Calculated properties

| crystal | symmetry | method | result |
|---|---|---|---|
| Ca2Bi2O2Se3 | C2/m | r2SCAN | computed min. direct gap 1.41 eV; computed band gap in the presence of spin-orbit coupling 0.79 eV |
| PtRhYCa | P4mm | r2SCAN | ħω_p (intraband, unscreened) 2.71 eV; minimum Drude plasma frequency over polarization directions 2.22 eV; lowest plasmon frequency 11.44 eV; localized surface plasmon resonance quality factor −ε1/ε2 at 633 nm 0.92; fraction of incident sunlight absorbed by an opaque specimen 34 %; visible light transmittance of a 10 nm film 39 % |
| Au8In3Sn | Cm | r2SCAN | N(EF) 0.34 per eV per atom |
| Ga3CuBa2 | Pmm2 | r2SCAN | ρλ along the worst axis 54.5 ×10⁻¹⁶ Ω m²; transport spin polarization Pt -5 % |